Simulation summary

r2SCAN+U gives orthorhombic FrNiGaF6 (#74) a mean atoms-in-molecules (AIM) basin volume for Fr of 39.5 Å³, a mean atoms-in-molecules (AIM) basin volume for Ni of 8.7 Å³, a mean atoms-in-molecules (AIM) basin volume for Ga of 6.4 Å³ and a mean atoms-in-molecules (AIM) basin volume for F of 13.7 Å³.
HSE06 predicts that triclinic C9H17NO2 (#2) has a calculated smallest direct gap of 6.68 eV and a calculated band gap in the presence of spin-orbit coupling of 6.60 eV.
r²SCAN gives orthorhombic Lu2ReC2 (#62) a reflectivity (450 nm) of 45 %, a reflectivity (550 nm) of 43 %, a reflectivity (633 nm) of 43 % and a reflectivity (650 nm) of 43 %.
r²SCAN predicts that BaGe7P12 (R-3) has an electron DOS effective mass of 3.8 m0, an effective DOS Nc (T = 300 K) of 1.9e+20 cm^-3, an E_CB2 − E_CB1 of 0.19 eV, a mh* of 0.56 m0, a hole DOS mass mdh of 1.2 m0 and a Nv at room temperature of 3.1e+19 cm^-3.